The band of the Si-O stretch of OH bonded to Si (mixed with the motion of the slab's own bonds; bend of OH bonded to Si; the lower in wavenumber of 2 such; 2 modes per cell) at the reacting site after the step O-Hf(C5H5)2Cl* + H2O → O-Hf(C5H5)2(OH)* + HCl (earlier: HfCp2Cl2 binds at O-H and loses Cl as HCl) on alpha-cristobalite SiO2 (101) surface carrying 4.9 × 10¹⁴ single silanols/cm² (1.6 nm² cell) was studied in rev-vdW-DF2 (remark: such values missed their lab check in r2SCAN+rVV10; the product may have lower forms), where its intensity-weighted band center in the harmonic approximation equals 879 cm⁻¹.